DFT results

- Hg1 Mg3 S6 Zn2 (P1), Cm order with 40% unlike pairs: GGA-PBEsol energy relative to the Cm order with 33% unlike pairs 0.851 meV/atom